First-principles data

Calculations on dissociation of adsorbed WO(OH)Cl₂ into WO₂Cl₂* and H* on Si-terminated t-WSi₂(112) (tetragonal) with r²SCAN+rVV10//rev-vdW-DF2 (remark: the same calculation in rev-vdW-DF2 missed its lab check; the surface itself rearranges) yield an activation barrier from the adsorbed reactant of 0.87 eV. Calculations on Cu at the Ga position (Cu_Ga) in CuAu-ordered GaAlAs₂ [P4̄m2] (chemically ordered alloy, growth conditions giving the lowest formation energy, Δμ(Cu) = 0 eV, Δμ(Ga) = -0.9 eV with respect to elemental Cu and Ga) with r²SCAN with HSE06 band edges (remark: not checked against measurements) yield a formation energy with Fermi level at valence band top (charge 0) of 1.65 eV, a formation energy with Fermi level at valence band top (charge -1) of 1.91 eV, a formation energy with Fermi level at valence band top (charge -2) of 2.80 eV and a formation energy with Fermi level in mid gap of 0.95 eV. Calculations on the reaction Si(nPr)Cl3 → SiC3H7Cl2* + Cl* (Si(nPr)Cl3 = trichloro(propyl)silane) on amorphous Al₂O₃ film surface with an areal OH density of 7.2/nm² (1.11 nm² surface unit cell, gas-phase pressure of 10 Pa) with transition-state theory on HSE06-D3(BJ)//r²SCAN+rVV10 (remark: r2SCAN+rVV10 missed its lab check on sticking probabilities; includes a surface proton's move; one patch of a glass that a learned potential made; other bonds change too; the product can fall back, so it assumes a further step that takes 1 s; the slab has a lower form; with estimated vibrations) yield a log10 of the net rate per site in s⁻¹, ignoring competing reactions (150 °C) of 2.9, a log10 of the net rate per site in s⁻¹, ignoring competing reactions (250 °C) of 0.6, a log10 of the net rate per site in s⁻¹, ignoring competing reactions (350 °C) of -1.9 and a log10 of the net rate per site in s⁻¹, ignoring competing reactions (450 °C) of -3.7. With ωB97M-V//ωB97X-D3(BJ), we obtain for the electron-induced heterolytic cleavage GeCl(OH)₃ → Ge(OH)₃⁺ + Cl⁻ in the gas phase (remark: not checked against measurements) a thermochemical threshold energy at 0 K of 8.20 eV. Calculations on the reaction O-H* + Hf(NMe2)4 → O-Hf(NMe2)3* + HNMe2 (Hf(NMe2)4 = tetrakis(dimethylamido)hafnium) at a full inhibitor layer of trimethoxy(propyl)silane (bound by Si(nPr)(OMe)3 + H* → SiC5H13O2* + CH4O; 2.8 per nm²) on amorphous SiO₂ film surface with an areal OH density of 4.1/nm² (1.45 nm² supercell) with optB88-vdW//r²SCAN+rVV10 (remark: not checked against measurements; one patch of a glass that a learned potential made; the slab has a lower form) yield a reaction energy (from the separated reactants to the separated products) of 0.38 eV. With DFT-r2SCAN, we obtain for an O atom (bonded to 1 Ga and 2 Zn; 2.79 Å from the defect) at an O vacancy holding one H (charge +1; as H on metal; the missing O was bonded to 1 In and 2 Ga; nearest metals Ga at 1.8 Å, Ga at 1.8 Å, In at 2.2 Å, Zn at 3.4 Å and In at 3.4 Å) in InGaZnO₄ in a low-density amorphous state at 5.53 g/cm³ (remark: not checked against measurements; a learned potential made the glass; without the cell's charged background, about 0.2 eV higher per unit of positive charge; with the core hole its sign may differ) an initial-state O 1s binding-energy shift (relative to its element's mean in the defect-free film) of 0.15 eV and an initial-state O 1s binding-energy shift (relative to the same atom without the defect) of 0.26 eV. With DFT-r2SCAN, we obtain for an O atom (bonded to 3 In and 1 Zn at 2.00 to 2.33 Å) in amorphous In-Ga-Zn-O (In:Ga:Zn = 3:1:2) (melt-quench model no. 1, without defects) (remark: such values missed their lab check; a learned potential made the glass; the sign means little, as η is near 1) a quadrupole coupling C_Q of ¹⁷O of -2.58 MHz and a field-gradient asymmetry η of 0.90. Calculations on HfPdSi [Pnma] (r2SCAN structure, axes b < a < c) with DFT-HSE06 (remark: its Fermi surface is small, so slight doping could change this greatly) yield a mean Fermi velocity of 4.63 ×10⁵ m/s. Calculations on the etch step F2(g) → F (on a further Si) + F (on its neighbour Si and a further Si), with the surface's Si-Si parted (the first reaction of F2 near the Ge-Si back bond of (*Si)2GeF2; once the site has reacted with 1 F2; Ge in place of the reacting Si atom) on dimer-reconstructed Si(100)-(2×1) surface with each dimer atom capped by one F (1.18 nm² surface cell) with transition-state theory on r²SCAN+rVV10 (remark: this method missed its lab check on barriers; another bond may react more easily; the saddle may be that of another motion) yield a log10 of the rate of crossing the barrier in s⁻¹ (from the gas at 1 Torr, per free site, 250 °C) of 4.6 and a log10 of the rate of crossing the barrier in s⁻¹ (from the gas at 1 Torr, per free site, 600 °C) of 4.3. Calculations on Mo on Ga's site in zinc-blende GaP [F-43m] (charge +1, 2 unpaired electrons, no free-carrier scattering, 1e20 defects/cm³, 300 K, relaxation-time approximation) with r²SCAN + T-matrix and Boltzmann transport (remark: this method missed its lab check on dopants that give free carriers; the defect's scattering is probably a little low; leaves out scattering by the defect's spin or reorientation) yield a phonon frequency (below which 50% of the heat is carried) of 1.8 THz and a phonon mean free path (below which 50% of the heat is carried) of 630 nm. Calculations on the reaction MoH2Cp2* → MoHCp2* + H* on Mo(110) precovered with 11.4 O per nm² (surface cell area 1.75 nm²) with harmonic transition-state theory on RPBE//rev-vdW-DF2 (remark: the layer has a lower arrangement that the search missed; the barrier may be far too high, as the path may not begin at the reactant's lowest pose; the layer rearranges into a higher form than its reference, and a lower one may exist; a lower path, on which other bonds change too, may exist; may be too fast, as any rise to the separated fragments isn't counted) yield a log10 of the reaction probability per collision from the gas (300 °C, if the layer doesn't block it) of -30.3. With r²SCAN+rVV10//rev-vdW-DF2, we obtain for the dissociation step *Ti(CH₂)Cl₃ → *TiCl₃ + *CH₂ on the (100) facet of TiN terminated by both N and Ti (remark: this method puts whole depositions too far uphill) a reaction energy (each species adsorbed separately) of 1.67 eV.